DFT results

According to optB88-vdW, an isolated sheet of WMo4S10 (space group Cm) (1 layer) has an average electron effective mass of 0.44 m₀. At the DFT (r2SCAN) level, KGeTe3 (space group P-1) shows an average electron effective mass of 0.57 m₀. According to r²SCAN+rVV10, Zr2Pt3Se10 (space group C2/m) (remark: doubtful) has an average electron effective mass of 0.68 m₀. According to GFN1-xTB (tight binding), Si3GeC4 (space group Amm2) has an average electron effective mass of 0.44 m₀.